Calculated properties

Crystal  System  Functional  Remark  Result
aniline adsorbed on β-Si3N4(0001) with 6.0 Si-H and 6.0 NH per nm²  molecularly adsorbed at 0.67 per nm²  r2SCAN+rVV10  -  shortest H-bond distance r(H···N), surface-donated 2.13 Å
SiF4 on a Si0.5Ge0.5(100) slab with Si-bound OH and Ge-bound H on each dimer, on alternating sides of the row  molecularly adsorbed at 0.82 per nm²  r2SCAN+rVV10  one random arrangement of the alloy  min. d(H···F), H-bond with surface O-H as the donor 2.11 Å; largest change in silicon-fluorine bond length on adsorption 0.021 Å